First-principles data

r2SCAN+rVV10 run on cubic zinc-blende AlN with 25% of the cations substituted by Lu, fully relaxed Al₃₆Lu₁₂N₄₈ supercell, one special quasi-random structure finished: effective coordination number (ECN) of Al = 4.0, d_mean(Al), bond length = 1.914 Å, effective coordination number (ECN) of Lu = 4.0, d_mean(Lu), bond length = 2.151 Å, effective coordination number (ECN) of N = 3.7, d_mean(N), bond length = 1.944 Å